First-principles data

With transition-state theory on optB88-vdW//r2SCAN+rVV10 (no better than guessing on published processes), we obtain for the initial uptake of MoO2Cl2 after the inhibitor (dimethylamino)trimethylsilane (100 Pa; a layer with a one-molecule gap in each cell wherever it stays) on bare Mo(110) versus amorphous Si2N2O with 1.7 NH2, 3.4 OH and 3.4 NH per nm² (precursor at 10 Pa) (remark: r2SCAN+rVV10 missed its lab check on sticking probabilities; first steps on ideal surfaces, not a film's selectivity; one patch of a glass that a learned potential made; the slab has a lower form; this approach missed its lab check on selectivity; uptake on Mo(110) may be too high) an orders of magnitude by which uptake on Mo(110) is faster than on Si2N2O at 250 °C of 0.1, an orders of magnitude by which uptake on Mo(110) is faster than on Si2N2O at 400 °C of 0.9 and an orders of magnitude by which uptake on Mo(110) is faster than on Si2N2O at 550 °C of 1.7.